## Si(111), with one H on each top Si atom, after 5.2 exchanges per nm² of H for F, one impact of a neutral 50 eV Ar atom, incident along the normal, aimed at a point 0.1 Å from the highest Si atom, on a line that passes 0.10 Å from H 1.5 Å above the top and 0.10 Å from Si at the top, slab at 0 K, at the moment of the greatest force on the projectile
r2SCAN+rVV10 on r2SCAN geometries results
remark: not checked against measurements; one trajectory, not a mean
potential energy V (zero for the slab at rest with the projectile far away): 12.25 eV

## BAs (space group F-43m, no. 216), substitutional O on the As site at the B-core 30° Shockley partial, Burgers vector 1/6⟨112⟩, line along ⟨110⟩, glide plane (111), core structure: glide set, with its core atoms paired along the line, one defect per 13.5 Å of line
HSE06 on r2SCAN geometries results
remark: not checked against measurements; an electronic state is unsure
most stable charge state at the dislocation core with the Fermi level at mid-gap: 0.00 e
stable q (bulk site, EF − EV = Eg/2): 0.00 e
core-site defect level (+1/0) above bulk Ev: 0.65 eV
core-site defect level (0/-1) above bulk Ev: 0.94 eV
(+1/0) transition level above the bulk valence band maximum for the defect in bulk material: 0.44 eV
(0/-1) transition level above the bulk valence band maximum for the defect in bulk material: 0.98 eV

## aqueous conversion of [Hg(C2H7NO)2]²⁺ (roughly seesaw, singlet, ligand bound by 2 alcohol OH and 2 amine N, protonated at coordinated alcohol O ×2) to [Hg(C2H7NO)2(H2O)2]²⁺ (seesaw, singlet, ligand bound by 2 amine N, protonated at alcohol O ×2), balanced by liquid water; ligand, in any protonation state: ethanolamine
ωB97M-V/SMD//B3LYP-D4 with no outer waters results
remark: not checked against measurements
standard Gibbs free energy change at 25 °C: 28.0 kJ mol⁻¹

## Ce-doped polar orthorhombic Hf0.5Zr0.5O2 (Pca2₁) with Ce on 12.5% of cation sites, (111) film, 0% biaxial strain, Hf14Zr14Ce4O64 SQS cell, homogeneous polarization switching via the tetragonal phase
r2SCAN+rVV10 results
remark: this method missed its lab check; real films switch at far lower fields
intrinsic coercive field from the maximum slope of the switching path, forward: 10.3 MV/cm
intrinsic Ec from the steepest slope of the path (backward): 10.0 MV/cm

## α-Al2O3 (space group R-3c), interstitial Ir, charge -2, spin 1/2, about C1 symmetry, nucleus: Al with 6 O at 1.84 to 1.99 Å, 4.37 Å from the atom with the most spin
PBEsol on HSE06 geometries results
remark: a lower, rearranged state exists; the isotropic part lacks core polarization
²⁷Al isotropic hyperfine coupling constant: 53.1 MHz
²⁷Al anisotropic hyperfine constant b (A∥ = a + 2b): 2.86 MHz

## B3-type GaN with cation-site occupancies of 12.5% Be and 12.5% Ge, zero external stress, random alloy modelled by one Ga36Be6Ge6N48 SQS
HSE06 on r2SCAN+rVV10 geometries results
remark: not checked against measurements
VBM relative to wurtzite, aligned at the anions: -0.31 eV
shift of the conduction band minimum from its wurtzite-phase value, referenced to the anions: -0.06 eV

## amorphous In-Zn oxide (In:Zn = 1:3), In atom (bonded to 4 O; 3.95 Å from the defect) at interstitial H (charge -1; as H on metal; nearest metals Zn at 1.6 Å, Zn at 1.9 Å, In at 2.2 Å, Zn at 3.0 Å and Zn at 3.1 Å)
LAK on r2SCAN geometries results
remark: such values missed their lab check, which had only other elements; a learned potential made the glass; usually not the lowest form at this charge; the sign means little, as η is near 1
¹¹⁵In quadrupole coupling C_Q (eQV_zz/h): 186 MHz

## Nd-doped tetragonal (P42/nmc) ZrO2 with Nd on 6.25% of cation sites and compensating vacancies on 1.56% of O sites, in-plane cell vectors of the polar phase's (111) plane scaled by -2% biaxial strain, own orientation of lowest energy, one special quasi-random Zr30Nd2O63 cell
r2SCAN+rVV10 results
remark: this method missed its lab check; the tetragonal cell is distorted, and is tetragonal only on average
average clamped static dielectric constant: 48.2
static εzz at fixed strain, z along the film normal and the fourfold axis at about 55° to z: 70.7
lowest principal clamped static permittivity ε^S: 24.1
second-largest principal static permittivity at constant strain: 31.9
ε_max^S (static, largest principal value): 88.6

## (101) surface of α-cristobalite SiO2 with a single-silanol density of 4.9 nm⁻², etch step (*O)3Si(CH3) + HF(g) + H2O(g) → (*O)3SiF + CH4(g) + H2O(g) (HF replacing CH3, with H2O as the proton's relay), cell area 1.63 nm²
HSE06-D3(BJ)//r2SCAN+rVV10 with a CCSD(T) cluster correction results
remark: r2SCAN+rVV10 missed its lab check on barriers; a higher saddle may lie on the way; a lower path may exist; other bonds change too
energy barrier from the adsorbed reactants to the transition state: 2.37 eV
transition-state energy relative to the separated reactants: 1.17 eV
reverse barrier from the adsorbed products: 3.00 eV

## a single Ru adatom on two layers of pseudomorphic Co on Rh(111)
PBEsol results
remark: the same calculation in r2SCAN+rVV10 missed its lab check on metal adatoms; it's partly embedded in the top layer; functionals disagree on its spin; the added element's arrangement is assumed
ΔE_ads from the free atom (negative = exothermic): -6.096 eV

## PtAl2 (space group Fm-3m, no. 225), Cl substitutional on Pt
r2SCAN results
remark: not checked against measurements
formation energy relative to the most stable Cl site in the extreme Pt-rich limit, where a native defect has zero formation energy: 0.12 eV

## In-Zn-O in the amorphous phase (In:Zn at. ratio 2:1), O atom (neighbours Zn at 1.91 Å (which has 4 O), Zn at 1.94 Å (4 O), In at 2.13 Å (6 O)), 1 eV broadening applied, energies calibrated with the experimental ZnO peak, for defect-free quenched realization 3 after reorganising to a lower-energy structure
r2SCAN with a full core hole results
remark: not checked against measurements; a learned potential made the glass
O K-edge absorption cross section at the 1st of 2 peaks: 1.01 Mb
O K-edge XAS intensity at the top of peak 2 of 2 (as a cross section): 0.66 Mb

## gas-phase ion-pair formation e⁻ + YCp2(SiH3) → YCp2⁺ + SiH3⁻ + e⁻
B2GP-PLYP-D3(BJ)//ωB97X-D3(BJ) results
remark: not checked against measurements
thermochemical threshold at 0 K: 6.34 eV

## Ni/Ta(110) (single adatom, 1.5% biaxial tensile strain)
transition-state theory on RPBE with r2SCAN+rVV10's prefactor results
remark: not checked against measurements
single-path hopping rate in the most favourable direction at 25 °C: 13000 s⁻¹
single-path hopping rate in the most favourable direction at 100 °C: 570000 s⁻¹
single-path hopping rate in the most favourable direction at 250 °C: 4.1e+07 s⁻¹
single-path hopping rate in the most favourable direction at 400 °C: 4.3e+08 s⁻¹

## rutile TiO2 (space group P42/mnm, no. 136), Cr substitutional on Ti, charge -1, spin 3/2, about D2h symmetry, nucleus: O with 2 Ti at 1.89 to 1.94 Å and 1 Cr at 1.98 Å, 1.98 Å from the atom with the most spin, mean of 4 alike
PBEsol on HSE06 geometries results
isotropic ¹⁷O hyperfine constant A_iso: 2.36 MHz
uniaxial hyperfine constant b of the oxygen-17 nucleus (A∥ = a + 2b): 1.23 MHz
¹⁷O NQCC: 1.65 MHz
Voronoi spin population of the atom: 0.020 electrons

## beta-SiC, Au substitutional on Si, 3C polytype, charge 0, spin 3/2, about Td symmetry, nucleus: Si with 4 C at 1.88 to 1.89 Å, 5.34 Å from the atom with the most spin, mean of 12 alike
HSE06 results
Voronoi spin population of the atom: 0.000 electrons
spin-up minus spin-down p occupation in the atom's PAW sphere: -0.001 electrons

## MoO2Cl2 adsorbed on GaAs(110) with one OH on each top Ga and one H on each top As, associative (non-dissociative) adsorption at 0.74 nm⁻²
HSE06-D3//r2SCAN+rVV10 results
remark: not checked against measurements; the surface is metastable, as it has a lower form; at best metastable, as a reacted form is lower in r2SCAN+rVV10
adsorbate binding energy Eb (more negative = stronger binding): -1.38 eV

## α-NbO2, C substitutional on O, occupying 16f with 3 Nb neighbours at an average 2.04 Å
DD-RSH-CAM results
remark: a further charge may be stable; a lower state may be missing
highest thermodynamically stable charge state: 0.00 e
q_min (lowest stable charge state): -2 e

## α-Ga2O3 (R-3c) with Ce on 3.12% of the Ga sites (1.3×10²¹ cm⁻³), periodic array of neutral dopants, at the undoped r2SCAN lattice, no spin-orbit coupling
TASK on r2SCAN geometries results
remark: not checked against measurements; dopant states pin the Fermi level, so the carrier count is an estimate
mean energy of the lowest majority-spin Ce f level in the conduction band (above the valence band edge): 5.04 eV
bottom of the lowest majority-spin Ce f level in the conduction band (above the valence band edge): 5.03 eV
top of the lowest majority-spin Ce f level in the conduction band (above the valence band edge): 5.04 eV
filling of the lowest majority-spin Ce f level in the conduction band: 93 %
share on Ce of the lowest majority-spin Ce f level in the conduction band: 98 %

## zinc blende GaP, Zr substitutional on Ga, charge -1, spin 1, about Td symmetry, nucleus: Ga with 4 P at 2.33 to 2.37 Å, 3.91 Å from the atom with the most spin, mean of 12 alike
HSE06 results
remark: the isotropic part lacks core polarization
gallium-69 hyperfine parameter along the principal axis of weakest coupling: 113 MHz
intermediate-magnitude principal value of the ⁶⁹Ga hyperfine tensor: 113 MHz
largest-magnitude principal value of the ⁶⁹Ga hyperfine tensor: 118 MHz

## m-ZrO2, Se substitutional on O, on O bonded to 3 Zr at 2.09 Å on average, magnetization 0 μB per cell at charge +4 and 1 μB per cell at charge +3, not the lowest-energy form at charge +4
HSE06 results
remark: it has rearranged away from the named sites; one charge is never the lowest (negative U); the host also self-traps holes; such energies were too low in their lab check
Eem^vert (h⁺ capture, initial q = +3): 0.08 eV
vertical optical ionization energy, hole to the valence band, initial charge state +4: 3.69 eV

## Sc,V-codoped polar orthorhombic HfO2 (Pca2₁) with 3.12% Sc and 3.12% V on the cation sites, zero stress, single Hf30ScVO64 SQS, single domain, axis 1 ∥ long axis, axis 3 ∥ P (fluorite reference)
r2SCAN results
remark: not checked against measurements
stiffness tensor element c44: 89 GPa
stiffness tensor element c55: 78 GPa
stiffness tensor element c66: 121 GPa

## gaseous LaPhCl2, name: dichloro(phenyl)lanthanum
PBE0-D3(BJ)//ωB97X-D3(BJ) results
remark: not checked against measurements
vertical ionization energy: 8.74 eV
adiabatic ionization potential with rearrangement of the cation: 7.45 eV
vertical electron affinity (VEA): 1.09 eV
adiabatic electron affinity (rearranged anion): 1.19 eV
vertical detachment energy of the rearranged anion: 1.39 eV

## amorphous InGaZnO4, Zn atom (neighbours O at 1.91, 1.97, 1.98 and 2.02 Å; nearest metal Zn at 2.98 Å; 3.57 Å from the defect) at an O vacancy holding one H (charge 0; as H on metal; the missing O was bonded to 2 Ga and 2 Zn; nearest metals Zn at 1.7 Å, Zn at 2.0 Å, Ga at 2.2 Å, Ga at 2.4 Å and Zn at 3.4 Å)
r2SCAN results
remark: not checked against measurements; a learned potential made the glass; the isotropic part lacks core polarization; this form is never the stable one in HSE06
isotropic ⁶⁷Zn hyperfine coupling constant: 13.3 MHz
⁶⁷Zn hyperfine tensor eigenvalue closest to zero: 11.9 MHz
principal value of A(⁶⁷Zn) with the second-largest magnitude: 12.6 MHz
largest-magnitude principal value of the ⁶⁷Zn hyperfine tensor: 15.5 MHz

## hydrogen loss from adsorbed CH3C(CH2)N (CH3C(CH2)N* → CH3C(CH)N* + H*) on the Ni/Si-terminated NiSi(010) slab with bulk axes b < a < c
rev-vdW-DF2 results
C-H bond length in the transition state (breaking bond): 1.80 Å
TS imaginary mode frequency with a frozen slab (absolute value): 795 cm-1
net charge on the adsorbate at the saddle point (Bader partitioning): -1.57 e
ZPE correction to the forward barrier: -0.16 eV

## In-Ga-O in the amorphous phase (In:Ga at. ratio 3:1), O atom (of a hydroxyl; neighbours In at 2.24 Å (which has 6 O), In at 2.28 Å (5 O), In at 2.33 Å (6 O); H at 1.004 Å; 1.0 Å from the defect) at interstitial H (charge +1; as a hydroxyl; nearest metals In at 2.6 Å, In at 2.6 Å, In at 2.6 Å, In at 2.8 Å and In at 3.2 Å)
LAK on r2SCAN geometries results
remark: such values missed their lab check; a learned potential made the glass; includes a lasting rearrangement of the glass
C_Q (e²qQ/h) of ¹⁷O: -4.05 MHz
EFG asymmetry parameter η: 0.45

## the reaction Ru(Me-amd)2(CO)2(g) + 5 O2(g) → Ru(s) + 6 CO2(g) + 4 HCN(g) + 7 H2(g), Me-amd: N,N'-dimethylacetamidinate
rev-vdW-DF2 results
remark: this method missed its lab check, putting depositions too far uphill
reaction energy from total electronic energies: -12.66 eV
ΔG_rxn (200 °C, each gas at 1 bar): -20.97 eV
ΔG_rxn (300 °C, each gas at 1 bar): -22.37 eV
ΔG_rxn (400 °C, each gas at 1 bar): -23.79 eV

## reaction Si3H8* → SiH3SiH2* + SiH3* on Ru/Si-terminated CsCl-type RuSi(110) precovered with 2.1 tmm per nm², 0.97 nm² cell, tmm: trimethylenemethane
RPBE//rev-vdW-DF2 results
remark: a bond is so stretched that an adsorbate may be little more than its pieces; the barrier may be far too high, as the path may not begin at the reactant's lowest pose; the layer rearranges into a higher form than its reference, and a lower one may exist
reverse activation energy relative to the separately adsorbed products: 2.33 eV

## gas-phase dissociative electron attachment e⁻ + HNsBu2 → CH3CHNHCH(CH3)CH2CH3⁻ + C2H5, parent molecule: di-sec-butylamine
CCSD(T)//ωB97X-D3(BJ) results
remark: not checked against measurements
thermochemical threshold at 0 K: 3.67 eV

## a-InGaZnO (In:Ga:Zn = 5:1:6), O atom (bonded to 3 In and 1 Zn; 3.19 Å from the defect) at an O vacancy holding two H (charge 0; as two H on metals; the missing O was bonded to 4 Zn; nearest metals Zn at 1.9 Å, Zn at 1.9 Å, Zn at 1.9 Å, Zn at 2.2 Å and Ga at 3.5 Å)
r2SCAN results
remark: such values missed their lab check; a learned potential made the glass; the sign means little, as η is near 1
C_Q (e²qQ/h) of ¹⁷O: 1.88 MHz
EFG asymmetry parameter η: 0.97

## bond scission HCOOH(a) → COOH(a) + H(a) on Mo(321) with an ethylbenzene adlayer of 1.2 molecules/nm², 1.67 nm² cell, PhEt: ethylbenzene
harmonic transition-state theory on r2SCAN+rVV10//rev-vdW-DF2 results
remark: the same calculation in rev-vdW-DF2 missed its lab check on clean surfaces' barriers; any barrier to entering the layer is left out
base-10 logarithm of the reaction probability per incident gas molecule at 300 °C, if not blocked by the layer: 0.0

## the aqueous cleavage of the Si-N bond of Si(NH2)2(OH)-NHSiH3 (a cluster model of silicon nitride) by F⁻, 2 further explicit waters, etchant at 1 mol/L, an alternative to the lowest path found, associative path
LC-ωPBE-D3(BJ)/SMD//B3LYP-D4 results
remark: this method missed its lab check; ωB97M-V's Si-N barriers are far below those from measured etch rates
ΔG‡ at 25 °C (maximum rise in G from the reactants or any prior minimum): 68.5 kJ mol⁻¹